r²SCAN run on Ga3 Ru1 Y2 in R-3m finished: enthalpy of formation = -0.64 eV per atom
r²SCAN run on Al1 Si2 Sr2 in C2/m finished: enthalpy of formation = -0.42 eV per atom
r²SCAN run on Eu3 O6 V1 in Cmc21 finished: enthalpy of formation = -3.17 eV per atom
r²SCAN run on CmVS3 in Pnma finished: enthalpy of formation = -1.73 eV per atom
r²SCAN run on silver hexafluorotantalate (AgTaF6) in P-31c finished: enthalpy of formation = -2.96 eV per atom
r²SCAN run on silver indium tungsten oxide (AgInW2O8) in C2/c finished: enthalpy of formation = -1.98 eV per atom
r2SCAN+rVV10 run on CsReH2Cl8 in P-1 finished: enthalpy of formation = -1.08 eV per atom
r2SCAN+rVV10 run on Cl8 Cs1 Hg1 Pu2 in P2/m finished: enthalpy of formation = -2.03 eV per atom
r2SCAN+rVV10 run on Hg1 Se1 Sn1 in Cmme finished: enthalpy of formation = -0.28 eV per atom
r²SCAN run on Ga1 Sc8 Te3 in Pm finished: enthalpy of formation = -0.84 eV per atom
r²SCAN run on B2 C3 Tb2 in Cmmm finished: enthalpy of formation = -0.43 eV per atom
r2SCAN+rVV10 run on Au1 Ba2 P2 Pd1 in P-6m2 finished: enthalpy of formation = -1.07 eV per atom
r²SCAN run on Sr3Ni3Cu in Cmcm finished: enthalpy of formation = 0.05 eV per atom
r²SCAN run on ruthenium tetraboride (RuB4) in Pmmn finished: enthalpy of formation = -0.09 eV per atom
r²SCAN run on V4SnGeC2 in P-6m2 finished: enthalpy of formation = -0.45 eV per atom
r²SCAN run on Rb2KCoH6 in Fm-3m finished: enthalpy of formation = -0.29 eV per atom
r2SCAN+rVV10 run on Cs4 O5 Pu1 in I4 finished: enthalpy of formation = -2.18 eV per atom
r²SCAN run on Pt4 Si3 Ta1 Y2 in P-4m2 finished: enthalpy of formation = -1.08 eV per atom
r²SCAN run on Mg3 Ni2 Y2 in Cmmm finished: enthalpy of formation = -0.25 eV per atom
r²SCAN run on Cu5 La2 Rh5 in Pmmm finished: enthalpy of formation = -0.36 eV per atom
r²SCAN run on SrNiIrP2 in I-4m2 finished: enthalpy of formation = -0.86 eV per atom
r²SCAN run on In4 Rh5 Zr1 in P4/mmm finished: enthalpy of formation = -0.61 eV per atom
r²SCAN run on In1 O2 Ti4 Zn1 in P-6m2 finished: enthalpy of formation = -1.42 eV per atom
r2SCAN+rVV10 run on Br15 Rh1 Zr6 in Im-3m finished: enthalpy of formation = -1.55 eV per atom
r²SCAN run on Co2 Ni6 W1 in C2/m finished: enthalpy of formation = 0.05 eV per atom
r2SCAN+rVV10 run on Cl5 Hg2 Rb1 in P21/m finished: enthalpy of formation = -1.22 eV per atom
r²SCAN run on Ag1 Er1 Mg1 in P-62m finished: enthalpy of formation = -0.28 eV per atom
r²SCAN run on Ir1 Ru1 V2 in Immm finished: enthalpy of formation = -0.47 eV per atom
r²SCAN run on Ca1 Co2 Ga2 in I4/mmm finished: enthalpy of formation = -0.19 eV per atom
r²SCAN run on Cr1 Cu1 In2 Rh4 in P4/mmm finished: enthalpy of formation = -0.29 eV per atom
r²SCAN run on Ni4 Ta1 Zn3 in P4/mmm finished: enthalpy of formation = -0.24 eV per atom
r²SCAN run on Co7 Ni2 Y3 in R-3m finished: enthalpy of formation = -0.13 eV per atom